[ωB97M-V/SMD//B3LYP-D4] fifth transition state in the aqueous cleavage of the Si-N bond of Si(NHSiH3)2F-NHSiH3 (a cluster model of silicon nitride) by water (helped by H3PO4), 3 further explicit waters, etchant at 1 mol/L, associative path; at this point: H transfer: Si-N Wiberg bond order (bond to the leaving group) = 0.45, intrinsic atomic orbital charge on the central Si = 1.78 e, intrinsic atomic orbital charge on the leaving N = -0.92 e